{"compound": "MgCaGe", "space_group": "F-43m, #216", "system": "(110) face, 14.4 Å thick film", "method": "DFT-PBE", "avg. NN distance rNN [Å]": 2.870, "distance between the top and bottom atomic planes of the slab [Å]": 12.38, "shortest nearest-neighbor distance [Å]": 2.786}
{"compound": "ordered CdS0.5Se0.5", "space_group": "P-4m2, #115", "method": "DFT-PBE", "computed widest band gap in the vicinity of the Fermi level [eV]": 0.711, "computed energy of the lowest unoccupied state relative to the highest occupied state [eV]": 0.711}
{"compound": "PdLi", "space_group": "P-6m2, #187", "system": "(11-20) face, 6.9 Å thick film", "method": "DFT-PBE", "work function Φ [eV]": 3.38}
{"compound": "GeSb2Te4 (GST-124)", "space_group": "R3m, #160", "system": "freestanding sheet, N = 2 layers", "method": "hybrid DFT (HSE06)", "remark": "doubtful", "electron affinity [eV]": 5.27}
{"compound": "Be2Na2O3", "space_group": "P21/c, #14", "system": "(001) face, 7.4 Å thick film", "method": "r2SCAN+D3(BJ)", "ionization potential [eV]": 4.86}
{"compound": "MnFeNi2", "space_group": "I-4m2", "system": "Cu substituting for Mn, 20% Cu", "method": "DFT (LDA)", "remark": "doubtful: the cell may not be fully relaxed", "unit-cell parameter a [Å]": 3.453, "length of lattice vector c [Å]": 6.868, "average distance from the dopant site to its 12 nearest neighbors [Å]": 2.456, "change in average atomic volume [%]": 3.303}
{"compound": "ordered Sn0.5Ge0.5S0.5Se0.5", "space_group": "Pm, #6", "system": "neutral V_S center (next to 1 Ge and 2 Sn), 32-atom host supercell, chemical potentials taken from the elemental phases", "method": "rVV10", "defect formation enthalpy ΔHf [eV]": 2.38}
{"compound": "ordered Al0.8Ga0.2P0.8Sb0.2", "space_group": "Cm, #8", "method": "DFT-PBE", "mean interatomic distance between gallium and its 4 nearest neighbouring atoms [Å]": 2.415, "mean interatomic distance between aluminum and its 4 nearest neighbouring atoms [Å]": 2.456}
{"compound": "CdPbSSe", "space_group": "R3m, #160", "method": "DFT (r2SCAN)", "remark": "doubtful: it includes the strain energy of another functional's geometry", "formation energy from the elements [eV atom⁻¹]": -0.65}
{"compound": "β-Ge3N4", "space_group": "P63/m", "system": "O substituting for N (site 1 of 2), 12.5% O", "method": "LAK", "computed widest band gap in the vicinity of the Fermi level [eV]": 1.760, "computed energy of the lowest unoccupied state relative to the highest occupied state [eV]": 0.000}
{"compound": "ordered Ba0.5Sr0.5F2", "space_group": "R-3m, #166", "method": "DFT-PBE", "remark": "without LO-TO splitting", "ω_max(Γ) [cm-1]": 288}
{"compound": "LiOsO3 (lithium osmate)", "space_group": "R-3c, #167", "method": "DFT (r2SCAN)", "near-Fermi-level density of states (DOS, window half-width ≈ 0.2 eV) [states/eV per atom]": 0.530}